[PET-OMAD-S (machine-learned potential)] Na4ICl3 [Pm-3m]: shear modulus (Hill average) = 12.65 GPa, Young's modulus (Hill average) = 31.79 GPa, highest zone-centre vibration of the computed cell = 230.1 cm⁻¹, energy of mixing from NaCl and NaI in the Fm-3m structure = 51.14 meV/atom, Poisson's ratio (Hill average) = 0.256, longitudinal speed of sound in a polycrystal = 3.802 km/s
[GGA-PBEsol] AgInTe₂ chalcopyrite: shear modulus (Hill average) = 14.42 GPa, Young's modulus (Hill average) = 39.04 GPa, elastic constant C11 = 56.30 GPa, elastic constant C12 = 38.73 GPa, elastic constant C13 = 38.85 GPa, elastic constant C33 = 56.09 GPa
[PET-OMAD-S (machine-learned potential)] CaZn₂As₂ [P3̄m1, No. 164]: shear modulus (Hill average) = 35.37 GPa, Young's modulus (Hill average) = 89.26 GPa, elastic constant C11 = 128.9 GPa, elastic constant C12 = 37.97 GPa, elastic constant C13 = 33.17 GPa, elastic constant C33 = 100.2 GPa
[PET-OMAD-S (machine-learned potential)] MoSiAs [P4/nmm, No. 129]: shear modulus (Hill average) = 67.22 GPa, Young's modulus (Hill average) = 177.1 GPa, elastic constant C11 = 198.5 GPa, elastic constant C12 = 150.8 GPa, elastic constant C13 = 120.0 GPa, elastic constant C33 = 278.2 GPa
[GGA-PBEsol] SrCa₃ [Pm3̄m, No. 221]: shear modulus (Hill average) = 7.44 GPa, Young's modulus (Hill average) = 19.34 GPa, highest zone-centre vibration of the computed cell = 154.4 cm⁻¹, energy of mixing from Ca and Sr in the Fm-3m structure = 12.55 meV/atom, Poisson's ratio (Hill average) = 0.300, longitudinal speed of sound in a polycrystal = 3.609 km/s
[PET-OMAD-S (machine-learned potential)] Pt [Fm-3m], at 10 GPa: shear modulus (Hill average) = 53.45 GPa, Young's modulus (Hill average) = 151.8 GPa, elastic constant C11 = 358.7 GPa, elastic constant C12 = 295.2 GPa, elastic constant C44 = 75.80 GPa, Poisson's ratio (Hill average) = 0.420; vs measured: Pt (Fm-3m) at ambient pressure: shear modulus = 64.1 GPa; Pt (cubic, Fm-3m) at ambient pressure: C12 = 251 GPa (single crystal, 298 K); Pt (fcc, Fm-3m) at ambient pressure: Young's modulus = 170 GPa (293 K), C11 = 347 GPa, C44 = 76 GPa, Poisson's ratio = 0.38 (commercial purity)
[PET-OMAD-S (machine-learned potential)] Lu₂ZrB₆ [R3̄m, No. 166]: shear modulus (Hill average) = 164.7 GPa, Young's modulus (Hill average) = 375.8 GPa, highest zone-centre vibration of the computed cell = 736.3 cm⁻¹, energy of mixing from LuB2 and ZrB2 in the P6/mmm structure = 4.535 meV/atom, Poisson's ratio (Hill average) = 0.141, longitudinal speed of sound in a polycrystal = 6.637 km/s
[SevenNet-0 (machine-learned potential)] Ru₂AlSi [P4/mmm, No. 123], 1 + 1 superlattice: shear modulus (Hill average) = 68.65 GPa, Young's modulus (Hill average) = 188.2 GPa, Poisson's ratio (Hill average) = 0.370, longitudinal speed of sound in a polycrystal = 6.371 km/s, transverse speed of sound in a polycrystal = 2.890 km/s, elastic Debye temperature = 412.7 K
[GGA-PBEsol] 2H-AgGaO2 [P63/mmc]: shear modulus (Hill average) = 49.31 GPa, Young's modulus (Hill average) = 133.8 GPa, elastic constant C11 = 243.8 GPa, elastic constant C12 = 90.28 GPa, elastic constant C13 = 83.97 GPa
[LDA] alpha-CsCl [Pm3̄m, No. 221]: shear modulus (Hill average) = 14.18 GPa, Young's modulus (Hill average) = 35.74 GPa, elastic constant C11 = 44.48 GPa, elastic constant C12 = 15.07 GPa, elastic constant C44 = 13.84 GPa, Poisson's ratio (Hill average) = 0.261; vs measured: shear modulus = 10.14 GPa (CsCl type, 286 K, Hill average from single-crystal constants, ultrasonic pulse), Young's modulus = 25 GPa (cubic, 293 K, polycrystal average from single-crystal data), C11 = 36.4 GPa (cesium chloride), C12 = 8.82 GPa (CsCl type, single crystal, 298 K, adiabatic), C44 = 8 GPa (CsCl type, 298 K), Poisson's ratio = 0.27 (cubic, polycrystal, 293 K)
[PET-OMAD-S (machine-learned potential)] antifluorite Mg2Sn [Fm-3m]: shear modulus (Hill average) = 21.65 GPa, Young's modulus (Hill average) = 55.63 GPa, elastic constant C11 = 66.41 GPa, elastic constant C12 = 31.42 GPa, elastic constant C44 = 24.96 GPa, Poisson's ratio (Hill average) = 0.285; vs measured: shear modulus = 34.2 GPa (Voigt average from measured stiffnesses), C11 = 82.4 GPa (300 K), C12 = 20.8 GPa, C44 = 36.6 GPa (300 K)
[PET-OMAD-S (machine-learned potential)] Na [P6₃/mmc, No. 194]: shear modulus (Hill average) = 2.74 GPa, Young's modulus (Hill average) = 7.39 GPa, energy relative to the bcc structure = -1.00 meV/atom, Poisson's ratio (Hill average) = 0.347, longitudinal speed of sound in a polycrystal = 3.341 km/s, transverse speed of sound in a polycrystal = 1.618 km/s; vs measured: Na (Im-3m): shear modulus = 2.53 GPa, Poisson's ratio = 0.32 (polycrystal), transverse speed of sound = 1620 m/s (at 12 MHz); Na (bcc, Im-3m): Young's modulus = 6.8 GPa (298 K), longitudinal speed of sound = 3310 m/s, or 3.31 km/s